DFT results

SiBr3Cl adsorbed on Si-terminated C49-TiSi2(021) (axes a < c < b) by optB88-vdW//rev-vdW-DF2 (remark: the same calculation in rev-vdW-DF2 missed its lab check on binding energies) => free energy of adsorption with harmonic vibrational contributions at 200 °C and 10 Pa 0.76 eV, free energy of adsorption with harmonic vibrational contributions at 300 °C and 10 Pa 1.02 eV, free energy of adsorption with harmonic vibrational contributions at 400 °C and 10 Pa 1.27 eV
HCHO/Ru(10-11) by optB88-vdW//rev-vdW-DF2 (remark: the same calculation in rev-vdW-DF2 missed its lab check) => binding energy to the surface (negative if bound) -1.85 eV, formation energy E_f with respect to gaseous CH4, H2O and H2 0.42 eV
clean Ir(111), C atom (bonded to 3 H and C; C-C 1.53 Å) of intact adsorbed Ru(EtCp)2, 0.98 nm⁻² coverage by PBEsol ΔSCF on r²SCAN+rVV10 geometries (remark: its lab check passed, but had no case like this; partly dissociated, with a bond stretched by over 18%; at best metastable, as a reacted form is lower; the hole is probably overscreened in this small cell; a charge-transfer final state, so the main line may lie higher) => binding energy Eb of the carbon 1s level with respect to the Fermi energy after calibration to one experimental line 285.66 eV
isolated Ru atom on a suspended pristine 1H-MoSe2 monolayer by rev-vdW-DF2 on r²SCAN+rVV10 geometries (remark: not checked against measurements) => energy barrier for passing through the monolayer from the landing site 1.00 eV
α-cristobalite SiO2(101) with 4.9 Q³ silanols/nm², O atom (in C9H17HfN2O3; bonded to O and C; accepting an H bond from O) of the adsorbed product of the step O-Hf(C5H5)(NMe2)2* + O3 → O-Hf(C5H5)(NMe2)(NMeCH2-OOOH)* (earlier: HfCp(NMe2)3 binds at O-H and loses NMe2 as HNMe2), 0.61 nm⁻² coverage by r²SCAN ΔSCF on r²SCAN+rVV10 geometries (remark: not checked against measurements; the product may have lower forms) => initial-state (IS) contribution to the O 1s core-electron binding energy (CEBE) shift from O bound to another O atom in gaseous O3 -0.62 eV
amorphous multicomponent oxide with In, Ga and Zn cations in a mole ratio of 3:2:1, Ga atom (bonded to 4 O; 2.75 Å from the defect) at interstitial H (charge -1; as H on metal; nearest metals In at 1.9 Å, In at 2.0 Å, Ga at 2.8 Å, Ga at 3.0 Å and In at 3.5 Å) by r2SCAN (remark: not checked against measurements; a learned potential made the glass; the structure isn't a minimum in HSE06; usually not the lowest form at this charge; without the cell's charged background, about 0.2 eV higher per unit of positive charge; with the core hole its sign may differ) => Ga 1s BE shift (initial state only) vs. mean Ga BE of the defect-free film 0.28 eV, initial-state contribution to the Ga 1s binding energy shift, referenced to the same atom with no defect present 0.21 eV
adlayer of acac on Rh(111), 1.57 nm² cell, acac: acetylacetonate by r²SCAN+rVV10//rev-vdW-DF2 (remark: not checked against measurements; the slab's lower magnetic state isn't used) => adlayer formation energy per adsorbate at 0.6 nm⁻², from CH4(g), H2O(g) and H2(g) 4.38 eV, adlayer formation energy per adsorbate at 1.3 nm⁻², from CH4(g), H2O(g) and H2(g) 4.36 eV, adlayer formation energy per adsorbate at 1.9 nm⁻², from CH4(g), H2O(g) and H2(g) 4.40 eV, adlayer formation energy per adsorbate at 2.5 nm⁻², from CH4(g), H2O(g) and H2(g) 4.51 eV, adlayer formation energy per adsorbate at 3.2 nm⁻², from CH4(g), H2O(g) and H2(g) 4.78 eV, adlayer formation energy per adsorbate at 4.5 nm⁻², from CH4(g), H2O(g) and H2(g) 5.43 eV
gaseous CrO2I2, name: diiododioxochromium by ωB97M-V//ωB97X-D3(BJ) (remark: not checked against measurements; unsure, as CCSD(T) disagrees; the double hybrid and the other functionals disagree) => adiabatic IP (cation undergoes rearrangement) 9.39 eV, adiabatic electron affinity (AEA) 4.30 eV
D022-Ga3Ti, single-crystalline, (110) top surface, I ∥ [1-11], specularity parameter p = 0 at all surfaces by r²SCAN + a Boltzmann size-effect model (remark: not checked against measurements; its bulk resistivity comes from a calculation that missed its lab check) => ρ(295 K) of a square wire, w = h = 5 nm 41.9 μΩ cm, ρ(295 K) of a square wire, w = h = 10 nm 26.9 μΩ cm, ρ(295 K) of a square wire, w = h = 20 nm 19.3 μΩ cm
wurtzite polymorph of AlN with As substituting for 4.17 of every 100 anions, Al48N46As2 supercell, cell shape and volume relaxed to zero stress by r²SCAN+rVV10 (remark: this method missed its lab check) => high-frequency relative permittivity ε∞ perpendicular to c 4.43, ε∞ (E ∥ c) 4.70
clean surface of InGaZnO4 in the amorphous phase, F atom (bonded to B; one of 2 alike) of intact adsorbed BF3, 0.86 nm⁻² coverage by r²SCAN on r²SCAN+rVV10 geometries (remark: one small patch, and a learned potential made the glass) => Bader charge on F in the ground state -0.83 e, Bader charge on core-ionised F, counting the hole's positive charge 0.01 e, adsorbate Bader electron gain in the core-hole state (overstates charge transfer) 0.13, max–min spread in initial-state F 1s chemical shifts among like atoms 0.09 eV
freestanding (110)-oriented tetragonal Hf0.5Zr0.5O2 (P42/nmc) thin film with a thickness of 6 cation layers, 2 NH-for-O substitution(s) per 26 Å² surface cell on each side, layer-by-layer Hf/Zr ordering, indices of the 3.6 × 3.6 × 5.2 Å bulk cell by HSE06 on r²SCAN+rVV10 geometries (remark: this method missed its lab check; it may have no barrier to the lower form; sensitive to the arrangement of H; only metastable; the k-mesh can miss a band edge) => E_vac − E_VBM(bulk) averaged over both surfaces 6.70 eV
LaCl3 surface with (10-10) orientation, 1.96 nm^2 surface supercell by r²SCAN+rVV10 => highest occupied state of the slab relative to the vacuum level -8.01 eV, CBM of the slab vs. vacuum -3.68 eV
unsupported 8-cation-layer (011) slab cleaved from ferroelectric o-HfO2 (Pca21), polar c axis, 3 O adsorbed as peroxide per 37 Å² cell on each surface by r²SCAN+rVV10 (remark: the same calculation in HSE06 missed its lab check; the k-mesh can miss a band edge) => bulk-referenced ionization potential of the positively polarized surface 7.85 eV, IE from the bulk valence band edge (P⁻ face) 9.09 eV
reaction Ti(CH3)(Cp)* → Ti(Cp)* + CH3* on N/Ti-terminated TiN(100) by r²SCAN+rVV10//rev-vdW-DF2 (remark: the same calculation in rev-vdW-DF2 missed its lab check; the saddle has no imaginary mode on a rigid slab) => activation energy from the adsorbed reactant 1.25 eV
alpha-GaN, Ir_Ga, q = +2, defect density 1×10²⁰ cm⁻³, without phonon-carrier scattering, orientational average by r²SCAN + T-matrix and Boltzmann transport (remark: this method missed its lab check on dopants that give free carriers; the defect's scattering is probably a little low) => decrease in the lattice contribution to the thermal conductivity at room temperature 65 %, defect contribution to the thermal resistivity at room temperature 7.6 m K/kW
reaction dmap* → CH3N(CH3)CHCH(CH3)O* + H* on Ni/Si-terminated NiSi(111), dmap: 1-dimethylamino-2-propoxide by harmonic transition-state theory on r²SCAN+rVV10//rev-vdW-DF2 (remark: the same calculation in rev-vdW-DF2 missed its lab check on barriers) => log10(kf/s⁻¹) at 200 °C 0.7, log10(kf/s⁻¹) at 300 °C 2.8, log10(kf/s⁻¹) at 400 °C 4.3, 300 °C reverse rate constant per site at unit coverages, log10(k/s⁻¹) -1.5
clean W(110), reaction HfCl4 → HfCl3* + Cl* at a full inhibitor layer of 3-hexyne (bound by hexyne → C6H9* + ½ H2; 3.4 per nm²), less one molecule per cell,, simulation cell cross-section 1.48 nm² by r²SCAN+rVV10 (remark: not checked against measurements) => reaction energy to the adsorbed products, relative to the separated reactants -2.10 eV
180° domain wall on the (21-30) plane in wurtzite CdS, IDB* model, kink interval 2½ cells, step mechanism: kink motion by r²SCAN+rVV10 (remark: not checked against measurements) => domain wall energy density 135.4 mJ/m², DW migration barrier (whole wall, one step) 62.7 mJ/m², electric field at which the barrier to whole-wall motion vanishes at 0 K 16 MV/cm, polarization change from one side of the DW to the other 105.7 μC cm⁻²
clean Mo(110), O atom (bonded to H and C, and to Mo of the surface) of intact adsorbed MeOH, 0.89 nm⁻² coverage by RPBE ΔSCF on r²SCAN+rVV10 geometries (remark: at best metastable, as a reacted form is lower) => binding energy Eb of the oxygen 1s level with respect to the Fermi energy after calibration to one experimental line 533.46 eV
the gas-phase dissociation PbOCl⁺ (rearranged) → PbO + Cl⁺ by ωB97M-V//ωB97X-D3(BJ) (remark: not checked against measurements; unsure, as CCSD(T) disagrees) => energy change on dissociation at 0 K 6.71 eV
single Ga dopant replacing a host atom 2.2 Å under the Nb(110) surface by rev-vdW-DF2 => h_Ga above the clean-surface top atomic plane -2.30 Å, deviation of the gallium atom from the regular lattice position 0.05 Å, shortest d(Ga–Nb) 2.83 Å, Bader charge of the gallium atom -0.59 e, Δr_max (host atoms) 0.10 Å
RuAl(100) slab with one Nb atom substituted at the Ru site 1.3 Å below its Al-terminated surface by r²SCAN+rVV10 on rescaled rev-vdW-DF2 geometries (remark: the same calculation in rev-vdW-DF2 missed its lab check on pure metals) => formation energy of substitutional Nb on the Ru site (referenced to the elemental solids) 1.58 eV, ΔE_seg (this site minus the equivalent site at 4.3 Å depth) 1.13 eV
Mo at the coincidence interface of Ru(0001) with Si-terminated 3C-SiC(111), one solute atom per 0.76 nm², matched at 4:3 surface cells, rotated by 30°, SiC strained by 1.4% and 1.4% by PBEsol (remark: the same calculation in r2SCAN missed its lab check; an idealized interface, with no sites tried inside the SiC) => Rice-Wang change in work of separation per solute atom, solute on the Ru fracture surface (negative if embrittling) 0.15 eV